First-principles data

| Crystal | Case | Functional | Remark | Smallest principal value of the zero-frequency dielectric tensor | Median eigenvalue of the static permittivity tensor εs | Largest eigenvalue of the static dielectric tensor |
|---|---|---|---|---|---|---|
| perovskite (BaTiO3)_8 cell with Y occupying 1 and Ta occupying 1 of the Ti positions | energetically preferred among the configurations studied, no residual stress, space group No. 8 (Cm), a ≤ b ≤ c (pseudocubic), monodomain at 0 K with strain held fixed | r2SCAN+rVV10 with PBEsol's Born charges and ε∞ | this method missed its lab check; the cell is polar, so this may be a frozen ferroelectric's response | 22.6 | 57.3 | 71.8 |
| anatase-type TiO2 containing 1 oxygen vacancy and 2 Ti-site Nd for every 12 formula units | minimum-energy configuration among those examined, no residual stress, sp. gr. P1, anatase parent-cell axes (a ≤ b), monodomain at constant strain and 0 K | PBEsol | the same calculation in r2SCAN+rVV10 missed its lab check; the anatase cell is partly reconstructed | 21.2 | 26.8 | 36.3 |
| SrCeO3 crystallized in a perovskite lattice | equilibrium Pnma lattice, pseudocubic a, b, c from shortest to longest, single domain under constant strain at 0 K | LDA | - | 20.3 | 21.3 | 31.0 |
| layered perovskite Sr4Ti3O10 (Ruddlesden-Popper type) with Zr occupying 1 of the Ti sites in every 2 formula units | stress-free, space group C2/m, the ideal Ruddlesden-Popper cell's axes a ≤ b, single domain at 0 K and fixed strain | r2SCAN+rVV10 with PBEsol's Born charges and ε∞ | this method missed its lab check | 46.3 | 176 | 179 |
| SrTiO3-based perovskite alloy with 1 La on the Sr sublattice and 1 Al on the Ti sublattice per 4 formula units | lowest arrangement found, (110) film at -2% biaxial strain, space group Pm, pseudocubic axes a ≤ b, single domain at 0 K and fixed strain | PBEsol | the same calculation in r2SCAN+rVV10 missed its lab check; for one orientation of the dopants; the cell is polar, so this may be a frozen ferroelectric's response; its symmetry isn't settled; omits the quantum motion that keeps real SrTiO3 non-polar | 44.6 | 81.0 | 105 |
| anatase-type TiO2 with Zr occupying 4 of the Ti sites in 8 formula units | single quasirandom P21 supercell at zero stress, a ≤ b along the ideal anatase axes, single-domain state at 0 K with strain held fixed | r2SCAN+rVV10 with PBEsol's Born charges and ε∞ | this method missed its lab check; functionals disagree on how polar it is; the cell is polar, so this may be a frozen ferroelectric's response | 18.1 | 37.0 | 63.6 |
| rutile TiO2 with 2 Al for Ti and 1 O vacancy in 12 formula units | one quasi-random cell, stress-free, space group P1, the ideal rutile cell's axes a ≤ b, single domain at 0 K and fixed strain | LDA | the same calculation in r2SCAN+rVV10 missed its lab check; the cell is polar, so this may be a frozen ferroelectric's response; undoped rutile TiO2 comes out much too soft | 79.5 | 138 | 157 |
| rutile TiO2 with 2 Nd for Ti and 1 O vacancy in 8 formula units | lowest arrangement found, stress-free, space group P1, the ideal rutile cell's axes a ≤ b, single domain at 0 K and fixed strain | LDA | the same calculation in r2SCAN+rVV10 missed its lab check; the rutile cell is partly reconstructed; undoped rutile TiO2 comes out much too soft | 11.9 | 29.0 | 31.4 |
| perovskite SrTiO3 with 2 Y for Ti and 1 O vacancy in 4 formula units | lowest arrangement found, stress-free, space group Pm, pseudocubic axes a ≤ b ≤ c, single domain at 0 K and fixed strain | r2SCAN+rVV10 with PBEsol's Born charges and ε∞ | this method missed its lab check; omits the quantum motion that keeps real SrTiO3 non-polar | 16.5 | 19.1 | 26.3 |
| rutile-phase TiO2 doped substitutionally with 1 Al in place of Ti and interstitially with 1 H per 8 formula units | fully strained single-domain (101) epilayer on RuO2, lowest-energy configuration sampled, SG P1, axes as in ideal rutile, at 0 K and constant strain | PBEsol | the same calculation in r2SCAN+rVV10 missed its lab check; for one orientation of the dopants; undoped rutile TiO2 comes out much too soft | 74.8 | 157 | 160 |
| Si-doped rutile TiO2 (1 Si replacing Ti in 8 formula units) | (001)-oriented film under -2% biaxial strain, space group C2/m, axes of the ideal rutile cell with a ≤ b, single domain, 0 K, constant strain | LDA | the same calculation in r2SCAN+rVV10 missed its lab check; undoped rutile TiO2 comes out much too soft | 70.8 | 87.7 | 103 |
| anatase-type TiO2 with Hf occupying 5 of the Ti sites in 8 formula units | single quasirandom P2 supercell at zero stress, a ≤ b along the ideal anatase axes, single-domain state at 0 K with strain held fixed | r2SCAN+rVV10 with PBEsol's Born charges and ε∞ | this method missed its lab check | 16.5 | 22.3 | 23.8 |
| B1 MgO with 1 substitutional Be on the Mg sublattice per 16-formula-unit supercell | (001) film at -2% biaxial strain, space group Cm, pseudocubic axes a ≤ b, single domain at 0 K and fixed strain | LDA | the same calculation in r2SCAN+rVV10 missed its lab check; r2SCAN+rVV10 misses the rise in permittivity seen in real (Be,Mg)O films | 9.32 | 10.2 | 12.2 |
| (001) rs-MgO/rs-BeO SL | 2 and 1 cation planes in turn, stress-free, space group Cc, pseudocubic axes a ≤ b, single domain at 0 K and fixed strain | r2SCAN+rVV10 with PBEsol's Born charges and ε∞ | not checked against measurements; the rock-salt cell is probably only metastable; functionals give different forms of the rock-salt cell; functionals disagree over twofold along one direction; functionals give different space groups; r2SCAN+rVV10 misses the rise in permittivity seen in real (Be,Mg)O films | 8.25 | 8.57 | 10.1 |
| SrTiO3-based perovskite alloy with 2 La on the Sr sublattice and 2 Sc on the Ti sublattice per 8 formula units | one quasi-random cell, stress-free, space group Cc, pseudocubic axes a ≤ b ≤ c, single domain at 0 K and fixed strain | r2SCAN+rVV10 with PBEsol's Born charges and ε∞ | this method missed its lab check; the cell is polar, so this may be a frozen ferroelectric's response; omits the quantum motion that keeps real SrTiO3 non-polar | 71.2 | 71.6 | 89.1 |
| (Ga, P) co-doped anatase TiO2 (1 Ga_Ti + 1 P_Ti in 8 f.u.) | minimum-energy configuration among those examined, no residual stress, sp. gr. P1, anatase parent-cell axes (a ≤ b), monodomain at constant strain and 0 K | r2SCAN+rVV10 with PBEsol's Born charges and ε∞ | this method missed its lab check | 15.6 | 34.9 | 37.2 |